DFT results

crystal	space group	case	theory	remark	result
(101) tetragonal MnAu4Ag surface	P4/mmm	12.5 Å thick	r2SCAN+rVV10	not the ground state	work function 4.79 eV
triclinic La2W2O9	-	La-site Ba (Ba(La)) (site 2 of 2), 1 in every 4 substituted	DFT-LDA	-	calculated widest gap near the Fermi level 2.739 eV; calculated gap between filled and empty levels 0.463 eV
tetragonal Sc4FeRh3	I4/mmm	-	PBEsol+DMFT	-	largest lasting moment of a d shell in the paramagnet 0.322 μB; largest instantaneous moment of a d shell 1.693 μB; mass enhancement of the quasiparticles 1.213
cubic LaY3Po4	Pm-3m	-	LDA+SOC	doubtful: it includes the strain energy of another functional's geometry	energy of mixing from LaPo and YPo in the Fm-3m structure 20.62 meV/atom